First-principles data

Q: What does DFT-r2SCAN give for a crystalline Pt₃Ti electrode on a-HfSiO₄, with 4.5 interfacial O atoms per nm² (remark: a learned potential made the glass)?
A: The Φm,vac (separated metal slab) is 5.351 eV and the rigid work of separation is 2.312 J m-2.